{"formula": "SiO2 on Si(001) (model 3)", "case": "Si dangling bond (backed by three Si, a centre of the Pb family) with added F near the interface, 0.9 Å into the Si from interface 1", "xc": "HSE06", "remark": "one site in one model; the site was built around H, so may be tight; a lower structure may be missing; not checked against measurements", "energy released on trapping interstitial fluorine from 8.1 Å inside the silicon (positive if bound, Fermi energy at the silicon valence band top) [eV]": 2.31, "energy required to move the bound F to an interstitial site 8.1 Å into the Si when the Fermi level lies at mid-gap of Si [eV]": 2.87, "Eb (relative to F_i at 8.1 Å depth in Si, EF = EC of Si, positive if bound) [eV]": 2.71}